First-principles data

MACE-MPA-0+D3(BJ) (machine-learned potential) run on ringwoodite (magnesium orthosilicate), -3.6% biaxial strain parallel to (001), zero out-of-plane strain finished: E_strained − E_unstrained = 36.63 meV per atom, mean in-plane normal stress in the tension-positive convention = -18.95 GPa
r²SCAN run on rhombohedral Hg4MgS4Se (R3m, no. 160), -1.6% (0001) biaxial strain finished: E_strained − E_unstrained = 3.773 meV per atom, mean in-plane normal stress in the tension-positive convention = -1.452 GPa